Computed values

| Crystal | System | Theory | Remark | Result |
|---|---|---|---|---|
| Ga₂O₃(010) (β phase, bare surface) | ligand transfer O* + TiF4 → O-TiF3* + F*, which hands F to a top Ga atom (originally bonded to 3 O), 1.37 nm² cell | r2SCAN+rVV10 | the saddle may be that of another motion; the surface is metastable, as it has a lower form | TS Bader partial charge on the reacting Ga atom 2.00 e; TS Bader partial charge on the reacting O atom -1.23 e; TS Bader partial charge on the reacting Ti atom 2.42 e; TS Bader partial charge on the reacting F atom -0.74 e |
| otherwise clean GaAs(111)A-2×2 | reaction PH3(g) + Cl* → PH2* + HCl(g) (exchange with a surface group; the molecule's H atom bonds to the surface group's Cl atom, and the rest of the molecule stays on the surface) at a surface Ga atom, a neighbouring As bears H, 1.66 nm² cell | r2SCAN+rVV10 | the saddle may be that of another motion | QTAIM (Bader) charge of the reacting Ga atom at the transition state 0.76 e; QTAIM (Bader) charge of the reacting Cl atom at the transition state -0.34 e; QTAIM (Bader) charge of the reacting P atom at the transition state 0.67 e; QTAIM (Bader) charge of the reacting H atom at the transition state 0.34 e |
| (110)-oriented GaP with a clean surface | etch step *PH + HCl(g) → Cl (on 1 Ga) + *PH-H (HCl splitting its H-Cl bond; once the site has reacted with 1 HCl), 1.25 nm² cell | r2SCAN+rVV10 | - | TS Bader partial charge on the reacting Ga atom 1.01 e; TS Bader partial charge on the reacting P atom -0.06 e; TS Bader partial charge on the reacting Cl atom -0.48 e; TS Bader partial charge on the reacting H atom 0.19 e |
| (110) face of GaSb with no preadsorbed species | etch step *SbH + HBr(g) → Br (on 1 Ga) + *SbH-H (HBr splitting its H-Br bond; once the site has reacted with 1 HBr), 1.58 nm² cell | r2SCAN+rVV10 | charges from the smooth valence density | net atomic charge of the reacting Ga in the TS from Bader analysis 0.52 e; net atomic charge of the reacting Sb in the TS from Bader analysis 0.09 e; net atomic charge of the reacting Br in the TS from Bader analysis -0.40 e; net atomic charge of the reacting H in the TS from Bader analysis 0.01 e |